First-principles data

| crystal | space group | system | method | work function φ [eV] |
|---|---|---|---|---|
| CuHgSe2 | I-42d | (103) surface | r²SCAN+rVV10 | 5.44 |
| Sr8Pd23TaO32 | Imm2 | (010) surface | r2SCAN | 3.45 |
| Ti6ON5 | C2/m | (10-1) surface | r²SCAN+rVV10 | 2.65 |
| Be3 Ge1 Ni4 (001) | P4/mmm, #123 | spin-unpolarized | r²SCAN+rVV10 | 4.70 |
| Hf2 N1 (111) | Pnnm, #58 | - | r²SCAN+rVV10 | 4.10 |
| Pd4 Si2 Sr1 (201) | P42/mnm, #136 | - | r2SCAN | 3.60 |
| orthorhombic CaFeO3 (100) | - | - | r2SCAN | 5.80 |
| Al4 Ca1 Ni1 (100) | Cmcm, #63 | spin-unpolarized | r2SCAN | 4.01 |